Simulation summary

Within GGA-PBEsol, GaBa₂ (space group I4/mcm) is found to have a heat of formation of -0.22 eV atom⁻¹.
RuRh4Al5 (space group P4/mmm) was studied in GGA-PBEsol, where its bulk modulus B equals 214 GPa.
Within AM05, LaCO (space group C2/m) is found to have a calculated smallest direct gap of 2.927 eV.
Within r²SCAN, AlGa₂ZnCa (space group I4̄m2) (biaxially strained by -1.5% in the (001) plane) (remark: without LO-TO splitting) is found to have a top zone-centre optical mode of 288 cm⁻¹.